DFT results

DFT (r2SCAN) predicts that orthorhombic GeTi5 in Cmmm has an E_f of -0.27 eV atom⁻¹.
Experiment gives ZnSnP2 (I-42d) a formation enthalpy of -86.6 kJ/mol. HSE06+D3 gives chalcopyrite zinc tin phosphide in I-42d an E_f of -0.24 eV atom⁻¹.
In the lab, BaCl2 (Pnma) shows a formation enthalpy of -2.966 eV/atom (α, 298.15 K, solution calorimetry). DFT (r2SCAN) gives orthorhombic barium chloride in Pnma an E_f of -2.95 eV atom⁻¹.
r2SCAN+rVV10 predicts that trigonal CsCu2Lu3Te6 in P-3m1 has an E_f of -1.13 eV atom⁻¹.
DFT (r2SCAN) predicts that Mg3Rh2Cd3 in R3m has an E_f of -0.25 eV atom⁻¹.
DFT (r2SCAN) predicts that Zr6Co2N in C2/m has an E_f of -0.58 eV atom⁻¹.
DFT (r2SCAN) predicts that orthorhombic N8Nb7O24Sr16Ta in Amm2 has an E_f of -2.72 eV atom⁻¹.
HSEsol predicts that tetragonal Be16MgTe32Zn15 in I-4m2 has an E_f of -0.53 eV atom⁻¹.